Calculations on TaRuCoTi in P4mm, No. 99 with PBE yield a volume per atom of 14.7 Å³/atom. Calculations on ordered CoNiGe0.5Si1.5 in Pm, No. 6 with PBEsol yield a volume per atom of 11.9 Å³/atom.